{"compound": "ErOF (erbium oxyfluoride)", "space_group": "#166", "method": "r²SCAN", "mh (∥ ab) [mₑ]": 1.9}
{"compound": "RbScPo2", "space_group": "#166", "method": "r²SCAN+rVV10", "mh (∥ ab) [mₑ]": 0.26, "effective hole mass along the crystallographic c axis [mₑ]": 2.4}
{"compound": "LiSbSeS", "space_group": "#9", "method": "r²SCAN", "mh* (∥ b) [mₑ]": 0.072, "effective hole mass along the crystallographic c axis [mₑ]": 0.17, "mh* normal to the bc plane [mₑ]": 1.5}
{"compound": "Na4NiPd3O8", "space_group": "#12", "method": "r²SCAN+U", "hole effective mass mh* at 26° from the (001) normal [mₑ]": 1.3, "mh* (∥ b) [mₑ]": 4.1}
{"compound": "Ba2BN2H", "space_group": "#62", "method": "r²SCAN", "a-axis hole mass mh,a [mₑ]": 1.2, "mh* (∥ b) [mₑ]": 1.7, "effective hole mass along the crystallographic c axis [mₑ]": 11}
{"compound": "ZnSnTeO6", "space_group": "#150", "method": "r²SCAN", "mh (∥ ab) [mₑ]": 8.5, "effective hole mass along the crystallographic c axis [mₑ]": 3.0}
{"compound": "Na2AgBi", "space_group": "#63", "method": "r²SCAN+rVV10", "a-axis hole mass mh,a [mₑ]": 0.35, "effective hole mass along the crystallographic c axis [mₑ]": 0.40, "mh* (∥ b) [mₑ]": 1.3}
{"compound": "C5H4ClNO", "space_group": "#43", "method": "r²SCAN+rVV10", "effective hole mass along the crystallographic c axis [mₑ]": 10, "mh* (∥ b) [mₑ]": 32, "a-axis hole mass mh,a [mₑ]": 37}
{"compound": "Rb2CeAg2Te4", "space_group": "C2/m", "method": "r²SCAN+rVV10", "mh* (∥ b) [mₑ]": 0.38, "a-axis hole mass mh,a [mₑ]": 4.4, "out-of-plane hole effective mass (⊥ ab) [mₑ]": 38}
{"compound": "Rb3Tl3GeO8", "space_group": "R-3m", "method": "r²SCAN", "mh (∥ ab) [mₑ]": 1.6, "effective hole mass along the crystallographic c axis [mₑ]": 5.0}
{"compound": "BaPdSeO6", "space_group": "#149", "method": "r²SCAN", "mh (∥ ab) [mₑ]": 3.4, "effective hole mass along the crystallographic c axis [mₑ]": 6.5}
{"compound": "BiMn2O2(AsO4)", "space_group": "Pnma", "method": "r²SCAN+U", "mh* (∥ b) [mₑ]": 1.1, "effective hole mass along the crystallographic c axis [mₑ]": 3.8}
{"compound": "CsLuW2O8", "space_group": "#13", "method": "r²SCAN", "mh* (∥ b) [mₑ]": 6.6, "hole eff. mass (2° from c) [mₑ]": 9.3}
{"compound": "ZnB4O7", "space_group": "Cmcm", "method": "r²SCAN", "mh* (∥ b) [mₑ]": 1.2, "effective hole mass along the crystallographic c axis [mₑ]": 1.6, "a-axis hole mass mh,a [mₑ]": 2.2}
{"compound": "La2MgMnO6", "space_group": "#148", "method": "r²SCAN+U", "mh (∥ ab) [mₑ]": 4.8, "effective hole mass along the crystallographic c axis [mₑ]": 1.9}
{"compound": "Sr3BiAs", "space_group": "#14", "method": "r²SCAN+rVV10", "mh* (∥ b) [mₑ]": 0.69, "hole effective mass mh* at 3° from the (001) normal [mₑ]": 2.4, "mh* (3° from a) [mₑ]": 4.8}